DFT results

Within DFT (r2SCAN), an In atom (bonded to 6 O; 2.93 Å from the defect) at an O vacancy holding one H (charge -1; as H on metal; the missing O was bonded to 1 In and 2 Ga; nearest metals Ga at 1.5 Å, Zn at 1.6 Å, Zn at 2.3 Å, Ga at 2.5 Å and Ga at 3.0 Å) in glassy InGaZnO<sub>4</sub> (remark: such values missed their lab check, which had only other elements; a learned potential made the glass; metals trap two of the electrons, and in HSE06 such forms are almost never as stable as charge +1; the sign means little, as η is near 1) is found to have a QCC C_Q for In-115 of 150 MHz and an asymmetry parameter η of the electric field gradient tensor of 0.92.